{"formula": "wurtzite LiF", "sg": "P63mc", "xc": "r²SCAN, of the electrons alone, at long wavelengths", "birefringence": 0.004, "RI": 1.353, "lab value": "LiF (cubic, Fm-3m): refractive index = 1.3915 (at 589 nm, 298 K)"}
{"formula": "Na3Li2Cu3Ti4O12", "sg": "P-62m", "xc": "r²SCAN+U, of the electrons alone, at long wavelengths", "birefringence": 0.298, "RI": 2.223}
{"formula": "Lu2ZrO5", "sg": "Cmcm", "xc": "r²SCAN0, of the electrons alone, at long wavelengths", "birefringence": 0.053, "RI": 1.835}
{"formula": "O8Sn3Zn2", "sg": "C2/m", "xc": "r²SCANh, of the electrons alone, at long wavelengths", "birefringence": 0.155, "RI": 1.933}
{"formula": "AlBCaO4", "sg": "P6_3", "xc": "r²SCAN, of the electrons alone, at long wavelengths", "birefringence": 0.047, "RI": 1.499}
{"formula": "AcNbO6Zr", "sg": "P2_1/c", "xc": "PBE0, of the electrons alone, at long wavelengths", "birefringence": 0.084, "RI": 2.088}
{"formula": "LaAsS3", "sg": "P21/m", "xc": "r²SCANh, of the electrons alone, at long wavelengths", "birefringence": 0.250, "RI": 2.628}
{"formula": "HfMgO6W", "sg": "R3", "xc": "r²SCAN, of the electrons alone, at long wavelengths", "birefringence": 0.024, "RI": 2.115}
{"formula": "RbBePO4", "sg": "Pna21", "xc": "r²SCAN, of the electrons alone, at long wavelengths", "birefringence": 0.006, "RI": 1.565}
{"formula": "CN4Si2", "sg": "Aea2", "xc": "r²SCAN, of the electrons alone, at long wavelengths", "birefringence": 0.402, "RI": 1.828}
{"formula": "Bi2O5Te", "sg": "C2", "xc": "r²SCAN, of the electrons alone, at long wavelengths", "birefringence": 0.093, "RI": 2.302, "lab value": "Bi2O5Te (smirnite, Aem2): refractive index = 2.35 (at 589 nm, least principal value)"}
{"formula": "GeO16Si7", "sg": "P3_121", "xc": "HSE06, of the electrons alone, at long wavelengths", "birefringence": 0.008, "RI": 1.532}